DFT results

cleavage of the Mo–O bond by aqueous F⁻ in the MoO2(OH)-OMoO2OH cluster model of MoO3, 4 added explicit waters, c(etchant) = 1 mol/L, via initial addition of the new group to the metal / LC-ωPBE-D3(BJ)/SMD//B3LYP-D4 (remark: this method missed its lab check; includes the metal's uptake of water; the metal may hold too few waters; forms with a further bridge, which can be much lower, were left out) / complexation free energy at 25 °C (reactant complex minus separated reactants): -25.2 kJ mol⁻¹ / G_rel of the Mo–F bond-forming, H-transfer transition state TS1 (25 °C, zero at separated reactants): -16.9 kJ mol⁻¹ / G(intermediate) − G(separated reactants) at 25 °C (bond intact, new non-aqua ligand on the metal): -48.9 kJ mol⁻¹ / Gibbs energy of the Mo–O cleavage/H-transfer transition state TS2 at 25 °C relative to the reactants at infinite separation: -8.9 kJ mol⁻¹ / Gibbs free energy change from the separated reactants to the product complex at 25 °C: -30.3 kJ mol⁻¹
oxidation by aqueous H2SO5 of the Si–Si bond in silicon modeled as a SiH(SiH3)(OH)–SiH3 cluster, multi-step oxidation pathway, 3 extra explicit waters, 1 mol L⁻¹ pre-associated etchant / r²SCAN-D4/SMD//B3LYP-D4 (remark: this method missed its lab check) / complexation free energy at 25 °C (reactant complex minus separated reactants): 15.0 kJ mol⁻¹ / G_rel of the Si–O bond-forming, H-transfer transition state TS1 (25 °C, zero at separated reactants): 58.2 kJ mol⁻¹ / ΔG of the adduct intermediate with respect to the separate reactants at 25 °C: 39.4 kJ mol⁻¹ / Gibbs energy of the second transition state relative to the separated reactants (2 Si-O bonds form, Si-Si breaks, O-O breaks and H transfer, 25 °C): 47.4 kJ/mol / Gibbs free energy change from the separated reactants to the product complex at 25 °C: -502.0 kJ mol⁻¹